{"formula": "HfPtGe", "sg": "Pnma", "xc": "r2SCAN with spin–orbit coupling", "remark": "The undoped crystal's own electrons and holes change the coefficient by 10 μV/K or more up to 10²⁰ per cm³ at 300 K, up to 10²¹ at 600 K and up to 10²¹ at 900 K, and the second set's often at heavier doping and lower temperature too. Those values, of which some even have their sign reversed, hang on the overlap, and on giving electrons and holes the same relaxation time. HSE06 gives these bands no gap", "undoped conductivity over relaxation time (a, 300 K) [×10¹⁸ per Ω m s]": 13, "undoped conductivity over relaxation time (a, 600 K) [×10¹⁸ per Ω m s]": 15, "undoped conductivity over relaxation time (a, 900 K) [×10¹⁸ per Ω m s]": 18, "undoped conductivity over relaxation time (b, 300 K) [×10¹⁸ per Ω m s]": 19, "undoped conductivity over relaxation time (b, 600 K) [×10¹⁸ per Ω m s]": 26, "undoped conductivity over relaxation time (b, 900 K) [×10¹⁸ per Ω m s]": 34}
{"formula": "CdC2H3PO3·H2O", "sg": "Pmn21, no. 31", "xc": "r2SCAN and r2SCAN+rVV10", "static dielectric constant": 6.4}